Computed values

According to DFT (PBEsol), half-Heusler TiNiPb has a formation energy of -0.3 eV/atom.